Computed values

[DFT (r2SCAN)] orthorhombic La₄Rh₃Zn in Pmm2, no. 25 (remark: metallic, and in good metals electrons carry most of the heat): Pugh's ductility index (B/G) = 5.10, compressional wave velocity = 3.25 km/s, S-wave velocity VS = 1.28 km/s, mean sound speed = 1.45 km/s, ΘD = 149 K, minimum lattice thermal conductivity κ_min = 0.38 W m⁻¹ K⁻¹
[DFT (r2SCAN)] orthorhombic La₃IrAu in Cmcm, no. 63: resistivity–mean free path product along the worst axis = 28.5 ×10⁻¹⁶ Ω m²